Simulation summary

Formula; System; Theory; Remark; Al 2p3/2 BE shift from the substrate signal [eV]
amorphous Al₂O₃ with 7.2 OH groups/nm²; "surface Al atom (bonded to 4 O; 3.0 Å below the adsorbate-free surface's top heavy atom) beside reacted W(NtBu)2(NMe2)2 (turned into C12H31N4W (with H from the slab, on O)), at a coverage of 0.45/nm²"; HSE06 ΔSCF on r2SCAN+rVV10 geometries; "its lab check passed, but had no case like this; one small patch, and a learned potential made the glass; the surface is metastable, as it has a lower form; other products may be lower"; 0.16